- PbMn (P2$_1$3, #198): r²SCAN+rVV10 (remark: not the ground state; doubtful: it includes the strain energy of another functional's geometry) energy of formation 0.23 eV/atom
- MoSnS$_3$Se (P3m1, #156): rev-vdW-DF2 energy of formation -0.43 eV/atom
- Sn$_2$PbBaO$_6$ (I4mm, #107): MACE-MPA-0 (machine-learned potential) energy of formation -1.94 eV/atom
- RuCoHfSi$_2$ (Cmme, #67): PET-OMat-S (machine-learned potential) energy of formation -0.72 eV/atom
- TaScO$_2$S$_2$ (R$\bar{3}$m, #166): r2SCAN (remark: doubtful: it includes the strain energy of another functional's geometry) energy of formation -1.90 eV/atom
- Zn$_5$Pt$_5$CdCa (P3m1, #156): r2SCAN (remark: doubtful: it includes the strain energy of another functional's geometry) energy of formation -0.46 eV/atom
- Er2V2Cr2Ga5 (Ibam): PBE energy of formation -0.17 eV/atom
- Ni$_3$Pd$_2$PtSi$_3$ (Amm2, #38): MACE-MPA-0 (machine-learned potential) energy of formation -0.63 eV/atom
- Ga$_8$N$_5$P$_3$ (P3m1, #156): PBE energy of formation -0.22 eV/atom
- Cu$_2$CsF$_3$ (Cmcm, #63): WC energy of formation -1.56 eV/atom
- PbZnCu$_2$O$_4$ (P$\bar{3}$m1, #164): PBE (remark: doubtful) energy of formation -0.67 eV/atom
- AlGa$_2$As$_2$Sb (I$\bar{4}$m2, #119): PBE+D3 (remark: doubtful: it includes the strain energy of another functional's geometry) energy of formation -0.31 eV/atom
- CrNb$_2$HfC$_4$ (R3m, #160): PBEsol energy of formation -0.51 eV/atom
- BiPbGeTaO$_6$ (F$\bar{4}$3m, #216): LAK (remark: doubtful: it includes the strain energy of another functional's geometry) energy of formation -1.64 eV/atom
- MnCs$_2$I$_6$O$_{18}$ (R$\bar{3}$, #148): PBE+U energy of formation -1.14 eV/atom
- ordered Sc$_{0.75}$In$_{0.25}$N (Pm$\bar{3}$m, #221): PBEsol energy of formation -1.72 eV/atom